Q: What does ωB97M-V//r²SCAN+rVV10 give for CO2 on an isolated monolayer of WSe2 (intact molecule, surface coverage 0.66 nm^-2) (remark: not checked against measurements)?
A: The ΔE_ads (negative means binding) is -0.20 eV.

Q: What does r²SCAN+rVV10 give for tBuOH adsorbed on hydroxylated α-Al2O3(0001), with 15.3 bridging OH per nm² (intact molecule, surface coverage 0.73 nm^-2) (remark: not checked against measurements)?
A: The ΔE_ads (negative means binding) is -0.86 eV.